rev-vdW-DF2 gives SiClI(a) → SiCl(a) + I(a) on Ti5Si3(0001)-Si/Ti (remark: the program warned about an electronic state; further bonds break past the saddle) a dTS(Si-I), breaking bond of 3.35 Å, a magnitude of the TS imaginary frequency with the slab atoms held fixed of 42 cm⁻¹, a transition-state net Bader charge of the adsorbate of -0.91 e and a change in forward activation energy on including zero-point energy of -0.02 eV.